We ran Boltzmann equation in PET-MAD, on a structure that the potential relaxed and DFT didn't on Fe2OsAl2Si3 [P-1] (temperature: 300) and found that its directionally averaged lattice contribution to the thermal conductivity at 300 K (MLFF + BTE) is 7.72 W/m·K, its lattice thermal conductivity (LTC) along the highest-LTC direction, MLFF-based BTE, 300 K is 8.41 W/m·K, its lowest directional lattice thermal conductivity at 300 K from the Boltzmann transport equation with a machine-learning interatomic potential is 6.93 W/m·K, its κ_L,max/κ_L,min at 300 K (MLIP, BTE) is 1.21, its mean phonon thermal conductivity κ_ph at 300 K for isotopically pure material (Boltzmann transport, machine-learned force field) is 7.76 W/m·K and its MLIP-BTE average phonon linewidth normalized by frequency at 300 K is 1.10 %.

We ran Boltzmann equation in PET-OMat, on a structure that the potential relaxed and DFT didn't on BaNd2BeO5 [I4/mcm] (temperature: 300) and found that its directionally averaged lattice contribution to the thermal conductivity at 300 K (MLFF + BTE) is 4.41 W/m·K, its lattice thermal conductivity (LTC) along the highest-LTC direction, MLFF-based BTE, 300 K is 4.89 W/m·K, its lowest directional lattice thermal conductivity at 300 K from the Boltzmann transport equation with a machine-learning interatomic potential is 4.17 W/m·K, its κ_L,max/κ_L,min at 300 K (MLIP, BTE) is 1.17, its mean phonon thermal conductivity κ_ph at 300 K for isotopically pure material (Boltzmann transport, machine-learned force field) is 4.45 W/m·K and its MLIP-BTE average phonon linewidth normalized by frequency at 300 K is 2.32 %.

We ran Boltzmann equation in PET-MAD, on a structure that the potential relaxed and DFT didn't on tetragonal LiBSe2 [P-4m2] (temperature: 300, grain: 20) and found that its directionally averaged lattice contribution to the thermal conductivity at 300 K (MLFF + BTE) is 36.26 W/m·K, its lattice thermal conductivity (LTC) along the highest-LTC direction, MLFF-based BTE, 300 K is 45.90 W/m·K, its lowest directional lattice thermal conductivity at 300 K from the Boltzmann transport equation with a machine-learning interatomic potential is 16.98 W/m·K, its κ_L,max/κ_L,min at 300 K (MLIP, BTE) is 2.70, its mean phonon thermal conductivity κ_ph at 300 K for isotopically pure material (Boltzmann transport, machine-learned force field) is 41.42 W/m·K and its MLIP-BTE average phonon linewidth normalized by frequency at 300 K is 0.60 %.

We ran Boltzmann equation in PET-OMat, on a structure that the potential relaxed and DFT didn't on monoclinic CuHg3O4 [C2/c] (temperature: 300) and found that its directionally averaged lattice contribution to the thermal conductivity at 300 K (MLFF + BTE) is 1.22 W/m·K, its lattice thermal conductivity (LTC) along the highest-LTC direction, MLFF-based BTE, 300 K is 1.44 W/m·K, its lowest directional lattice thermal conductivity at 300 K from the Boltzmann transport equation with a machine-learning interatomic potential is 1.07 W/m·K, its κ_L,max/κ_L,min at 300 K (MLIP, BTE) is 1.34, its mean phonon thermal conductivity κ_ph at 300 K for isotopically pure material (Boltzmann transport, machine-learned force field) is 1.22 W/m·K and its MLIP-BTE average phonon linewidth normalized by frequency at 300 K is 6.00 %.